Simulation summary

crystal & case & theory & remark & ω$_{harm}$ (intensity-weighted mean) [cm^-1] \\
\hline
Q³ α-cristobalite SiO$_{2}$(101) surface (4.9 SiOH nm⁻²) & band of the Si-O stretch of OH bonded to Si (mixed with the motion of the slab's own bonds; bend of OH bonded to Si; the higher in wavenumber of 2 such; 2 modes per cell) at the reacting site after the step O-H* + SiMe2(NMe2)2 → O-SiMe2(NMe2)* + HNMe2, lateral cell size 1.6 nm² & r²SCAN+rVV10 & such values missed their lab check in r2SCAN+rVV10; the product may have lower forms & 969 \\